Computed values

[PBEsol] hexagonal Mg4IrPtSi2 [No. 187]: formation energy = -0.6 eV atom⁻¹
[PET-OMAD-S (machine-learned potential)] trigonal SrMg2As2 [No. 164]: average volume per atom = 25 Å³/atom